InAl3As4 in P-43m, Sc on Al's site, an ordered alloy, with the pure elements as reservoirs by DFT-HSE06 (remark: a hybrid suits this metal reservoir poorly; not checked against measurements) → formation energy with Fermi level in mid gap -0.58 eV, most stable charge with Fermi level in mid gap 0.00 e, formation energy with Fermi level at valence band top (charge 0) -0.58 eV
uncoated beta-Ga₂O₃(010), ordered monolayer of the carboxylic acid C7H6O2 (R-COOH → RCOO* + H*, R = phenyl, H* on a surface anion), 1.46 × 10¹⁴ molecules/cm², 1 per cell by rev-vdW-DF2 (remark: this kind of calculation missed its lab check) → monolayer thickness (from the uncoated surface's top atom to the molecules', not counting H) 4.7 Å
amorphous gallium zinc oxide with an atomic Ga:Zn ratio of 1:5, O atom (bonded to 1 Ga and 3 Zn; 2.79 Å from the defect) at an O vacancy (charge 0; the missing O was bonded to 4 Zn; nearest metals Zn at 1.5 Å, Zn at 1.7 Å, Zn at 2.4 Å, Zn at 2.9 Å and Zn at 3.0 Å) by DFT-r2SCAN (remark: such values missed their lab check; a learned potential made the glass; includes a lasting rearrangement of the glass) → quadrupole coupling C_Q of ¹⁷O -1.53 MHz, field-gradient asymmetry η 0.73
4H-SiC in P63mc, Sc on Si's site next to interstitial C, on the quasi-cubic site of Si, net spin 0 μB at charge +1 and 1 μB at charge 0 by DFT-r2SCAN (remark: such barriers missed their lab check, and real ones can be far lower) → Marcus capture barrier (electron capture at charge +1) 0.22 eV, classical capture barrier from the configuration-coordinate curves (hole capture at charge 0) 0.15 eV, Marcus capture barrier (hole capture at charge 0) 0.13 eV
decomposition of SiH₂Cl₂* into SiHCl₂* and H* over Si-terminated C54 TiSi₂(111) with CH₃ preadsorbed at 10.3 × 10¹⁴ cm⁻², in-plane cell area 1.36 nm² by rev-vdW-DF2 (remark: the layer has a lower arrangement that the search missed; the surface itself rearranges; counts from the reactant's rearranged layer; may include a further rebuilding of the surface; the barrier may be too low, as DFT didn't follow the whole path) → Si-H distance in the transition state (breaking bond) 2.57 Å, magnitude of the transition state's imaginary frequency (rigid slab) 46 cm-1, net Bader charge on the adsorbate in the transition state -0.99 e, zero-point correction to the forward barrier -0.10 eV
bare (111)-oriented copper surface, intact adsorbed HexSH, areal coverage of 0.67 per square nanometer by r2SCAN on r2SCAN+rVV10 geometries → work function with the adsorbate 3.99 eV
NH₃-induced splitting of Ti(OH)₃-OTi(OH)₃ (TiO₂ model cluster) at its Ti–O bond under aqueous conditions, 3 added explicit waters, c(etchant) = 1 mol/L, via initial addition of the new group to the metal by ωB97M-V/C-PCM//B3LYP-D4 (remark: this method missed its lab check; B3LYP-D4 and ωB97M-V disagree, so the saddle may be misplaced; the metal has fewer neighbors than in many solids, so may react far more easily than its film; the metal may hold too few waters; ωB97M-V's barriers on metals are below measured ones; forms with a further bridge, which can be much lower, were left out) → Gibbs energy barrier at 25 °C (largest rise from the reactants or any minimum reached first) 41.1 kJ/mol, log10 of the Eyring rate per bond in s⁻¹ (25 °C, 1 mol/L of etchant) 5.6
amorphous oxide with a metal composition of In:Ga:Zn = 10:1:1, O atom (bonded to 2 In and 2 Zn; to 3 In and 1 Zn without the defect; 3.34 Å from the defect) at an O vacancy (charge 0; the missing O was bonded to 4 In; nearest metals In at 1.8 Å, In at 2.0 Å, In at 2.4 Å, In at 2.7 Å and In at 3.9 Å) by DFT-r2SCAN (remark: such values missed their lab check; a learned potential made the glass) → quadrupole coupling C_Q of ¹⁷O -2.59 MHz, field-gradient asymmetry η 0.17
reaction Ir(C2H4)2(Cp)* → Ir(C2H4)(Cp)* + C2H4* on Ir(211) precovered with 4.4 CO per nm², in-plane cell area 1.82 nm² by r2SCAN+rVV10//rev-vdW-DF2 (remark: the same calculation in rev-vdW-DF2 missed its lab check on clean surfaces' barriers; the barrier may be far too high, as the path may not begin at the reactant's lowest pose; any barrier to entering the layer is left out) → energy of the transition state relative to the gas-phase reactant -3.33 eV
OH-terminated anatase TiO₂(001) (4.7 terminal OH nm⁻²), Ti atom (in Br2HOTi; bonded to O and 2 Br, and to 2 O of the surface) of the adsorbed product of the step O-TiBr3* + H2O → O-TiBr2(OH)* + HBr (earlier: TiBr4 binds at O-H and loses Br as HBr), areal coverage of 0.78 per square nanometer by r2SCAN on r2SCAN+rVV10 geometries (remark: the real surface's full reconstruction is left out; the product may have lower forms) → Bader charge of Ti (ground state) 2.08 e, Bader charge of Ti (with the core hole, counting its charge) 1.83 e, adsorbate's gain of Bader electrons with the core hole (which overstates the charge transfer) 0.55
wurtzite aluminum nitride, Cr_{Al}, charge -1, spin 2, about C3v symmetry, nucleus: Al with 4 N at 1.83 to 1.91 Å, 3.12 Å from the atom with the most spin, mean of 6 alike by r2SCAN on HSE06 geometries → quadrupole coupling eQVzz/h of ²⁷Al -4.85 MHz, net spin on the atom (in its Voronoi cell) 0.021 electrons
α-cristobalite SiO2(101) with 4.9 single silanols per nm², band of the O-H stretch of OH bonded to Si (one mode per cell) at the reacting site before the step O-SiMe3* + AlMe3 → O-AlMe2* + SiMe4 (earlier: SiMe3(NMe2) binds at O-H and loses NMe2 as HNMe2), 1.6 nm² cell by rev-vdW-DF2 (remark: not checked against measurements) → infrared intensity (per cell, field normal to the surface) 30 km/mol
hydrolytic cleavage of the Si-C linkage of SiF₃-CH₂OH by H₃O⁺(aq) (cluster model, low-k film as deposited or plasma-treated), associative pathway, 3 additional explicit waters, etchant concentration 1 mol/L by r2SCAN-D4/SMD//B3LYP-D4 (remark: this method missed its lab check; probably too high, as the hydronium must stay beside the bond) → Gibbs energy of the reactant complex relative to the separated reactants (25 °C) 26.6 kJ/mol, Gibbs energy of the first transition state relative to the separated reactants (Si-O forms and 2 H transfers, 25 °C) 50.6 kJ/mol, Gibbs energy of the intermediate relative to the separated reactants (adduct, 25 °C) 32.1 kJ/mol, Gibbs energy of the second transition state relative to the separated reactants (Si-O forms, Si-C breaks and H transfer, 25 °C) 145.2 kJ/mol, Gibbs energy of the product complex relative to the separated reactants (25 °C) -77.5 kJ/mol
amorphous indium zinc oxide with an atomic In:Zn ratio of 5:1, In atom (with a share of the trapped electrons; neighbours O at 2.07, 2.15, 2.23 and 2.62 Å; H at 2.18 Å; nearest metal In at 2.97 Å; 1.72 Å from the defect) at an O vacancy holding one H (charge -1; as H on metal; the missing O was bonded to 4 In; nearest metals In at 1.7 Å, In at 2.4 Å, In at 2.4 Å, In at 2.8 Å and Zn at 3.4 Å) by DFT-r2SCAN (remark: such values missed their lab check, which had only other elements; a learned potential made the glass; metals trap two of the electrons, and in HSE06 such forms are almost never as stable as charge +1) → quadrupole coupling C_Q of ¹¹⁵In -284 MHz, field-gradient asymmetry η 0.39
single Nb atom inserted into an amorphous SiN:H network with 20 at.% H, mean of per-cell minimum-energy sites by r2SCAN+rVV10 on r2SCAN geometries (remark: not checked against measurements; the glass is a bond-switching model; the guest binds to a flaw of the glass in some cells) → transition level above valence band (+3/+2) 0.59 eV
gaseous Ir(CO)(PH3), name: carbonyl(phosphine)iridium by G0W0@ωB97X-D3(BJ)//ωB97X-D3(BJ) (remark: not checked against measurements) → binding energy of occupied level 1 (counted from the highest, with levels of like energy grouped) 7.4 eV, binding energy of occupied level 2 (counted from the highest, with levels of like energy grouped) 7.8 eV, binding energy of occupied level 3 (counted from the highest, with levels of like energy grouped) 8.2 eV, binding energy of occupied level 4 (counted from the highest, with levels of like energy grouped) 8.2 eV, binding energy of occupied level 5 (counted from the highest, with levels of like energy grouped) 8.6 eV, binding energy of occupied level 6 (counted from the highest, with levels of like energy grouped) 8.9 eV
rhodium aluminide in Pm-3m, vacancy-assisted Mo migration, Rh-site substitutional–vacancy pair, vacancy also on the Rh site by PBEsol on r2SCAN geometries (remark: the same calculation in r2SCAN missed its lab check) → activation energy of diffusion at a fixed vacancy concentration 3.51 eV
beta-silicon nitride, V_{N}–P_{Si} complex, N sublattice position coordinated by 3 Si atoms, mean separation 1.74 Å, total spin magnetization 1 μB (charge state -1), 0 μB (charge state -2) by DFT-HSE06 (remark: one charge is never the lowest (negative U); such energies were too low in their lab check) → vertical emission energy if radiative (electron capture at charge -1) 0.24 eV, vertical photoionization energy (electron release from charge -2) 2.95 eV, vertical emission energy if radiative (hole capture at charge -2) 2.82 eV, vertical photoionization energy (hole release from charge -1) 5.53 eV
MoN in Pnma, Ga on Mo's site, rich limits set by the pure elements or spontaneous vacancies, ignoring other compounds by RPBE on r2SCAN geometries (remark: not checked against measurements; the perfect host can distort, which makes this less sure) → solution energy (Mo-rich, Ga from bulk Ga) 1.96 eV, solution energy (N-rich, Ga from bulk Ga) 1.52 eV
bare monoclinic ZrO2(-111), C atom (bonded to H, N and 2 C; one of 2 alike) of intact adsorbed SiH3(NiPr2), coverage 0.75 per nm² by HSE06 ΔSCF on r2SCAN+rVV10 geometries (remark: its lab check passed, but had no case like this) → core-level C 1s binding energy (from the vacuum level of the adsorbate-free surface, calibrated to one measured line) 290.31 eV
Al₂O₃ on In₃GaZn₂O₈ (both amorphous), Al atom (bonded to 5 O at 1.85 to 1.91 Å; 2.4 Å from the defect's centre; 0.7 Å into the amorphous Al2O3 from the interface) at an O vacancy (charge +2; 0.4 Å into the amorphous Al2O3 from the interface) in a stack by HSE06 ΔSCF (remark: atoms' shifts narrowly missed their lab check; one small model of the interface; includes a wider rearrangement of the stack; the frozen core made Al's shifts 12% off in test molecules) → core-level Al 2p binding-energy shift (relative to the same atom without the defect) 0.54 eV
clean diamond(100)-(2×1) surface with symmetric dimers, etch step CF4(g) → CF3 (on 1 C) + F (on 1 C) (CF4 breaking its C-F bond), simulation cell of 1.01 nm² by r2SCAN+rVV10 (remark: r2SCAN+rVV10's magnetism here may be an artefact) → change in the cell's outward dipole (at the transition state, from the surface before the step) 0.10 e Å, Hirshfeld charge of the reacting F atom (at the transition state) -0.16 e, change in the cell's outward dipole (with the products adsorbed, from the surface before the step) -0.20 e Å
product complex of the gas-phase protolysis PtF₆ + CH₃CH(CH₃)OH → Pt(CH₃CH(CH₃)O)F₅ + HF, spin triplet by ωB97X-D3(BJ) → H-F distance (bond that the reaction forms) 0.94 Å, H-F Mayer bond order (bond that the reaction forms) 0.91
InSb (F-43m) with Ge on 6.25% of the Sb sites (9.0×10²⁰ cm⁻³), periodic array of neutral dopants, at the undoped r2SCAN+rVV10 lattice, no spin-orbit coupling by DFT-r2SCAN (remark: the same calculation in HSE06 missed its lab check) → rise of the absorption edge (undoped host with as many holes in rigid bands) 0.615 eV, optical effective mass (undoped host with as many holes in rigid bands) 0.400 m_e, unscreened plasma energy (undoped host with as many holes in rigid bands) 1.76 eV
RuCl2(CO)3 adsorbed on Ru(0001) precovered with 12.6 Si per nm², 1.59 nm² cell by optB88-vdW//rev-vdW-DF2 (remark: the same calculation in rev-vdW-DF2 missed its lab check on clean surfaces; the surface itself rearranges; an adsorbed state may be short-lived; it may split as it lands; the layer has a lower arrangement that the search missed; the search may have missed a lower arrangement of the layer; the clean surface's cell may differ in width) → change in adsorption energy from the clean surface (positive if weaker) 1.62 eV
the gas-phase protolysis SnCl4 + CH3CH2OH → Sn(CH3CH2O)Cl3 + HCl by PW6B95-D3(BJ)//ωB97X-D3(BJ) (remark: the same calculation in ωB97M-V missed its lab check on activation energies; the saddle lies below the separated products) → activation enthalpy at 298 K (from separated reactants, singlet path) 43.5 kJ/mol
amorphous indium zinc oxide with an atomic In:Zn ratio of 1:3, Zn atom (bonded to 4 O; 2.43 Å from the defect) at an O vacancy (charge +2; the missing O was bonded to 1 In and 3 Zn; nearest metals Zn at 2.2 Å, Zn at 2.4 Å, Zn at 2.4 Å, In at 2.6 Å and Zn at 3.1 Å) by DFT-r2SCAN (remark: such values missed their lab check; a learned potential made the glass) → quadrupole coupling C_Q of ⁶⁷Zn 44.9 MHz, field-gradient asymmetry η 0.19
Cu(P(CH3)3)(acac) adsorbed on Al-terminated θ-CuAl2(001) precovered with 5.5 C2H5 per nm², 1.83 nm² cell, acac: acetylacetonate by rev-vdW-DF2 (remark: this method missed its lab check on clean surfaces; the surface itself rearranges; an adsorbed state may be short-lived; it may split as it lands) → adsorption energy (negative if bound) -0.80 eV
aqueous acid attack by H₃O⁺ on cluster-modeled ScN (ScF₂(H₂O)-NHSc(OH)₂(H₂O)) with hydrolytic Sc-N bond rupture, explicit solvation by 3 extra waters, 1 molar etchant, hydrolytic mechanism by PBE0-D3(BJ)/SMD//B3LYP-D4 (remark: this method missed its lab check; includes the metal's uptake of water; the metal may hold too few waters; forms with a further bridge, which can be much lower, were left out) → Gibbs energy of the reactant complex relative to the separated reactants (25 °C) -106.5 kJ/mol, Gibbs energy of the transition state relative to the separated reactants (Sc-N breaks and H transfer, 25 °C) -56.8 kJ/mol, Gibbs energy of the product complex relative to the separated reactants (25 °C) -156.3 kJ/mol
HF-induced splitting of AlCl₂(H₂O)-PH₂ (AlP model cluster) at its Al–P bond under aqueous conditions, 3 added explicit waters, c(etchant) = 1 mol/L, via initial addition of the new group to the metal by ωB97M-V/C-PCM//B3LYP-D4 (remark: this method missed its lab check; the metal has fewer neighbors than in many solids, so may react far more easily than its film; the metal may hold too few waters; ωB97M-V's barriers on metals are below measured ones) → Gibbs energy barrier at 25 °C (largest rise from the reactants or any minimum reached first) 59.8 kJ/mol, log10 of the Eyring rate per bond in s⁻¹ (25 °C, 1 mol/L of etchant) 2.3
the reaction HCHO* → HCO* + H* on Mo(110) precovered with 2.3 (EtCp) per nm², 1.75 nm² cell by r2SCAN+rVV10//rev-vdW-DF2 (remark: the same calculation in rev-vdW-DF2 missed its lab check on clean surfaces' barriers) → activation barrier from the adsorbed reactant 0.72 eV, reverse activation barrier from the separately adsorbed products 1.08 eV
reaction Cu(CH3)* + H* → Cu* + CH4* on Al/Cu-terminated η2-CuAl(001) (axes b < c < a) by harmonic transition-state theory on r2SCAN+rVV10//rev-vdW-DF2 (remark: the same calculation in rev-vdW-DF2 missed its lab check on barriers; a lower minimum lies just before the saddle) → log10 of the forward rate constant in s⁻¹ (200 °C, per site at unit coverages) 1.6, log10 of the forward rate constant in s⁻¹ (300 °C, per site at unit coverages) 3.7, log10 of the forward rate constant in s⁻¹ (400 °C, per site at unit coverages) 5.2